First-principles data

SevenNet-0 (machine-learned potential) gives FeCo2Ni (I-4m2) an elastic constant C44 of 67.65 GPa, an isotropic Poisson ratio (VRH) of 0.363, an aggregate compressional wave velocity VP of 4.942 km/s, a vt (polycrystal) of 2.293 km/s and a Debye temperature (elastic) of 344.9 K.
PET-OMat-S (machine-learned potential) predicts that Ti₃Pt₄ (I4/mmm) has an elastic constant C44 of 76.95 GPa and an isotropic Poisson ratio (VRH) of 0.352.
DFT (r2SCAN) predicts that GdTlSe₂ (R3̄m) has an elastic constant C44 of 26.31 GPa, a highest spin moment of any atom of 6.772 Bohr magnetons, an isotropic Poisson ratio (VRH) of 0.258, an aggregate compressional wave velocity VP of 3.206 km/s, a vt (polycrystal) of 1.830 km/s and a Debye temperature (elastic) of 195.5 K.
PET-MAD-S 1.6 (machine-learned potential) predicts that HfPd9Ga2 (P4/mmm) (on the lattice of HfPd9Sn2) has an elastic constant C44 of 55.85 GPa, an isotropic Poisson ratio (VRH) of 0.324, an aggregate compressional wave velocity VP of 4.011 km/s, a vt (polycrystal) of 2.045 km/s and a Debye temperature (elastic) of 270.9 K.
PET-OMat-S (machine-learned potential) predicts that MnPt4Ni4 (I4/mmm) has an elastic constant C44 of 96.74 GPa, an isotropic Poisson ratio (VRH) of 0.323, an aggregate compressional wave velocity VP of 4.351 km/s, a vt (polycrystal) of 2.224 km/s and a Debye temperature (elastic) of 312.5 K.
SevenNet-0 (machine-learned potential) predicts that Mg₂FePtO₆ (R3̄) has an elastic constant C44 of 56.62 GPa, an isotropic Poisson ratio (VRH) of 0.311, an aggregate compressional wave velocity VP of 6.078 km/s, a vt (polycrystal) of 3.181 km/s and a Debye temperature (elastic) of 475.9 K.
PET-OMat-S (machine-learned potential) predicts that CsBiSSe (R3m) has an elastic constant C44 of 19.68 GPa, an isotropic Poisson ratio (VRH) of 0.265, an aggregate compressional wave velocity VP of 3.168 km/s, a vt (polycrystal) of 1.792 km/s and a Debye temperature (elastic) of 184.8 K.
PET-OMat-S (machine-learned potential) gives Nb₂TaVSn₄Sb₄ (I4mm) an elastic constant C44 of 64.69 GPa, an isotropic Poisson ratio (VRH) of 0.257, an aggregate compressional wave velocity VP of 4.519 km/s, a vt (polycrystal) of 2.584 km/s and a Debye temperature (elastic) of 305.3 K.
PET-OMAD-S (machine-learned potential) predicts that BeCu₂TiSe₄ (I4̄2m) has an elastic constant C44 of 20.82 GPa, an isotropic Poisson ratio (VRH) of 0.394, an aggregate compressional wave velocity VP of 4.308 km/s, a vt (polycrystal) of 1.801 km/s and a Debye temperature (elastic) of 223.5 K.
PET-OMat-S (machine-learned potential) gives Sc₄Ag₂ZnAl (R3̄m) an elastic constant C44 of 28.36 GPa, an isotropic Poisson ratio (VRH) of 0.314, an aggregate compressional wave velocity VP of 4.829 km/s, a vt (polycrystal) of 2.514 km/s and a Debye temperature (elastic) of 309.0 K.
DFT-PBEsol predicts that MnPt₆Ni (P4/mmm) has an elastic constant C44 of 124.3 GPa, an isotropic Poisson ratio (VRH) of 0.324, an aggregate compressional wave velocity VP of 4.583 km/s, a vt (polycrystal) of 2.338 km/s and a Debye temperature (elastic) of 321.8 K.
PET-OMat-S (machine-learned potential) predicts that MgPb3Sn2S6 (P3m1) has an elastic constant C44 of 40.73 GPa, an isotropic Poisson ratio (VRH) of 0.294, an aggregate compressional wave velocity VP of 3.845 km/s, a vt (polycrystal) of 2.077 km/s and a Debye temperature (elastic) of 236.8 K.
DFT-PBEsol gives MgAl2P2 (P63/mmc) an elastic constant C44 of 34.99 GPa, an isotropic Poisson ratio (VRH) of 0.248, an aggregate compressional wave velocity VP of 7.487 km/s, a vt (polycrystal) of 4.334 km/s and a Debye temperature (elastic) of 534.2 K.
SevenNet-0 (machine-learned potential) gives Co₅RuCu (I4mm) an elastic constant C44 of 55.55 GPa, an isotropic Poisson ratio (VRH) of 0.365, an aggregate compressional wave velocity VP of 4.895 km/s, a vt (polycrystal) of 2.255 km/s and a Debye temperature (elastic) of 334.0 K.
MACE-MPA-0 (machine-learned potential) predicts that BaCuBi (P6₃/mmc) has an elastic constant C44 of 23.80 GPa, an isotropic Poisson ratio (VRH) of 0.245, an aggregate compressional wave velocity VP of 3.090 km/s, a vt (polycrystal) of 1.796 km/s and a Debye temperature (elastic) of 189.0 K.
PET-OMAD-S (machine-learned potential) gives MgZn₈ (I4/mmm) an elastic constant C44 of 3.58 GPa and an isotropic Poisson ratio (VRH) of 0.467.
EAM (force field) predicts that Fe₂NiPt (P4/mmm) has an elastic constant C44 of 85.30 GPa, an isotropic Poisson ratio (VRH) of 0.388, an aggregate compressional wave velocity VP of 4.211 km/s, a vt (polycrystal) of 1.800 km/s and a Debye temperature (elastic) of 266.5 K.
SevenNet-l3i5 (machine-learned potential) gives Li₃LuAs₂ (P3̄m1) an elastic constant C44 of 39.02 GPa, an isotropic Poisson ratio (VRH) of 0.234, an aggregate compressional wave velocity VP of 4.377 km/s, a vt (polycrystal) of 2.580 km/s and a Debye temperature (elastic) of 330.5 K.
EAM (force field) predicts that TaCo₂Al₅ (I4/mmm) (at 6 GPa) (remark: doubtful: it relaxed to a cell whose proportions differ from the given one's by over 8%) has an elastic constant C44 of 67.92 GPa, an isotropic Poisson ratio (VRH) of 0.380, an aggregate compressional wave velocity VP of 5.690 km/s, a vt (polycrystal) of 2.500 km/s and a Debye temperature (elastic) of 345.0 K.
SevenNet-0 (machine-learned potential) gives V₄NiGaC₂ (P6̄m2) an elastic constant C44 of 51.97 GPa, an isotropic Poisson ratio (VRH) of 0.375, an aggregate compressional wave velocity VP of 6.146 km/s, a vt (polycrystal) of 2.746 km/s and a Debye temperature (elastic) of 407.1 K.
DFT (LDA) predicts that MnCoNbSi₂ (I4̄m2) (remark: not the ground state; doubtful) has an elastic constant C44 of 94.84 GPa, a MAE per atom (> 0 for easy axis) of 0.018 meV per atom, a MCA energy density (+ easy axis, − easy plane) of 0.233 MJ/m³, an orbital magnetic moment of the most magnetic element of 0.027 Bohr magnetons, an isotropic Poisson ratio (VRH) of 0.351 and an aggregate compressional wave velocity VP of 6.803 km/s.
MACE-MPA-0 (machine-learned potential) predicts that ErSnO (P4/nmm) has an elastic constant C44 of 10.45 GPa and an isotropic Poisson ratio (VRH) of 0.332.
PET-OMat-S (machine-learned potential) predicts that Be₂Cd₃Se₂Te₃ (R3m) has an elastic constant C44 of 17.52 GPa, an isotropic Poisson ratio (VRH) of 0.331, an aggregate compressional wave velocity VP of 3.557 km/s, a vt (polycrystal) of 1.789 km/s and a Debye temperature (elastic) of 196.2 K.
MACE-MPA-0 (machine-learned potential) predicts that Mn₃GeN₂ (P6₃/mmc) has an elastic constant C44 of 34.19 GPa, an isotropic Poisson ratio (VRH) of 0.231, an aggregate compressional wave velocity VP of 4.474 km/s, a vt (polycrystal) of 2.647 km/s and a Debye temperature (elastic) of 398.7 K.
PET-OMat-S (machine-learned potential) gives Fe₂CoPd₉ (P4/mmm) an elastic constant C44 of 91.04 GPa, an isotropic Poisson ratio (VRH) of 0.306, an aggregate compressional wave velocity VP of 4.632 km/s, a vt (polycrystal) of 2.448 km/s and a Debye temperature (elastic) of 333.4 K.
PET-OMat-S (machine-learned potential) predicts that Ni₂InSn₂ (P3m1) has an elastic constant C44 of 24.26 GPa, an isotropic Poisson ratio (VRH) of 0.385, an aggregate compressional wave velocity VP of 3.760 km/s, a vt (polycrystal) of 1.625 km/s and a Debye temperature (elastic) of 206.0 K.
PET-OMat-S (machine-learned potential) gives CsNaHgBi (R3m) an elastic constant C44 of 0.96 GPa and an isotropic Poisson ratio (VRH) of 0.315.
PET-OMat-S (machine-learned potential) gives ZrNb₂N (P4/nmm) an elastic constant C44 of 31.59 GPa, an isotropic Poisson ratio (VRH) of 0.373, an aggregate compressional wave velocity VP of 5.697 km/s, a vt (polycrystal) of 2.566 km/s and a Debye temperature (elastic) of 345.0 K.
DFT-PBEsol predicts that Zr₃S (P6₃22) has an elastic constant C44 of 43.70 GPa, an isotropic Poisson ratio (VRH) of 0.347, an aggregate compressional wave velocity VP of 5.387 km/s, a vt (polycrystal) of 2.610 km/s and a Debye temperature (elastic) of 316.1 K.
PET-OMat-S (machine-learned potential) predicts that NiCuIn₂Bi₄ (P3m1) has an elastic constant C44 of 16.64 GPa, an isotropic Poisson ratio (VRH) of 0.375, an aggregate compressional wave velocity VP of 2.754 km/s, a vt (polycrystal) of 1.231 km/s and a Debye temperature (elastic) of 138.6 K.
SevenNet-0 (machine-learned potential) predicts that Pb₄Sn₃Te₇ (R3m) has an elastic constant C44 of 35.58 GPa, an isotropic Poisson ratio (VRH) of 0.266, an aggregate compressional wave velocity VP of 3.082 km/s, a vt (polycrystal) of 1.742 km/s and a Debye temperature (elastic) of 177.5 K.
B3LYP predicts that Co2BO3F (R-3c) (remark: not the ground state) has an elastic constant C44 of 5.75 GPa, a highest spin moment of any atom of 2.609 Bohr magnetons and an isotropic Poisson ratio (VRH) of 0.403.